Simulation summary

According to BEEF-vdW on rev-vdW-DF2 geometries, an ordered monolayer of the carboxylic acid C9H18O2 (R-COOH → RCOO* + H*, R = octyl, H* on a surface anion) on bare rutile GeO2(110) (4.2 molecules per nm², 3 per cell) (remark: this kind of calculation missed its lab check; sensitive to the slab's thickness; such changes were mostly too negative; protons moved, so the layer isn't quite the equation's product) has a work function change upon coating (vacuum level shift, no band bending) of -2.43 eV.

According to r²SCAN+rVV10 on rev-vdW-DF2 geometries, an ordered monolayer of the carboxylic acid C13H26O2 (R-COOH → RCOO* + H*, R = dodecyl, H* on a surface anion) on bare AlN(10-10) (3.24 molecules per nm², 1 per cell) (remark: this kind of calculation missed its lab check; such changes were mostly too negative) has a work function change upon coating (vacuum level shift, no band bending) of -1.51 eV.